{"formula": "α-cristobalite SiO2(101) with 4.9 single silanols per nm²", "case": "reaction O-H* + SiMe3Cl → O-SiMe3* + HCl (first ligand exchange), 1.63 nm² cell", "xc": "ωB97M-V//r²SCAN+rVV10", "remark": "not checked against measurements", "adsorption energy before reaction (negative if bound) [eV]": -0.58, "reaction energy (from the separated reactants to the separated products) [eV]": -0.29, "reaction energy (from the separated reactants to the separated products, at the best site found) [eV]": -0.36, "reaction energy (from the separated reactants to the adsorbed products, before desorption) [eV]": -0.54, "desorption energy of the gaseous product [eV]": 0.24}
{"formula": "Si(111), with one CH3 on each top Si atom", "case": "etch step (*Si)3Si(CH3) + H2O(g) → (*Si)3Si(OH) + CH4(g) (H2O replacing CH3), 1.15 nm² cell", "xc": "rev-vdW-DF2//r²SCAN+rVV10", "remark": "not checked against measurements", "adsorption energy before reaction (negative if bound) [eV]": -0.10, "reaction energy (from the separated reactants to the separated products) [eV]": -0.90, "reaction energy (from the separated reactants to the adsorbed products, before desorption) [eV]": -1.01, "desorption energy of the gaseous product [eV]": 0.12}